First-principles data

Y2GeCl8 (space group C2/m) | r2SCAN+rVV10 | effective electron mass in the b direction: 0.75 mₑ | electron effective mass along a direction 3° from the reciprocal axis c*: 1.6 mₑ | electron effective mass along a direction 3° from [100]: 1.9 mₑ
Ru1 Si2 (space group Cmce) | HSE | theoretical minimum vertical gap between the valence and conduction bands: 1.14 eV | theoretical E<sub>g</sub>^SOC: 1.13 eV
KCmCl<sub>4</sub> (space group P-1) | r2SCAN+rVV10 | theoretical minimum vertical gap between the valence and conduction bands: 4.15 eV
Ca3Pt2In2 (space group Pbcm) | r²SCAN | density of states at the Fermi level with spin-orbit coupling: 0.34 per eV per atom